hexagonal K1 Mg1 Sb1 (P6_3mc) by PBEsol -> energy of formation -0.38 eV per atom
LaYLu2O6 (Pm), -2% uniaxial strain along [100] by r2SCAN (remark: doubtful: the result may have an error that comes from the set-up or the analysis) -> longest distance from Lu to its first shell of neighbours 2.530 Å
triclinic H3 Na1 O1 V1 (P-1) by r2SCAN (remark: not the ground state) -> net moment 0.17 μB per atom
hexagonal lutetium(III) oxide, biaxially strained by +1.5% in the (0001) plane by PBEsol -> lowest optical phonon at the zone centre (negative if imaginary) 101.2 cm⁻¹